Computed values

Q: What does r2SCAN with the gap of HSE06, with independent particles give for Hg2ZnTe3 in I-4m2?
A: The film k at 248 nm is 1.83 and the 248 nm refractive index (RI) of the film is 2.58.

Q: What does r2SCAN+rVV10 with the gap of HSE06, with independent particles give for Rb2NaIn3Te6 in P-3m1?
A: The film k at 248 nm is 2.40 and the 248 nm refractive index (RI) of the film is 2.72.

Task: estimate the r2SCAN with the gap of HSE06, with independent particles result for Li2MgSiTe4 in I-4.
Answer: film k at 248 nm 1.54 and 248 nm refractive index (RI) of the film 2.88

Task: estimate the r2SCAN+rVV10 with the gap of HSE06, with independent particles result for Sr3SnTe4 in Pm-3m.
Answer: film k at 248 nm 1.51 and 248 nm refractive index (RI) of the film 2.42

Q: What does r2SCAN, with independent particles give for Ti2W7Sn in P4/mmm?
A: The film k at 248 nm is 3.33 and the 248 nm refractive index (RI) of the film is 3.04.

Task: estimate the r2SCAN with the gap of HSE06, with independent particles result for cation-ordered orthorhombic ZnTiN2.
Answer: film k at 248 nm 1.57 and 248 nm refractive index (RI) of the film 3.43

Q: What does r2SCAN+U with the gap of HSE06, with independent particles give for WMoO6 in P21/c?
A: The film k at 248 nm is 1.46 and the 248 nm refractive index (RI) of the film is 2.94.

Task: estimate the r2SCAN with the gap of HSE06, with independent particles result for alpha-SnWO4.
Answer: film k at 248 nm 0.61 and 248 nm refractive index (RI) of the film 2.58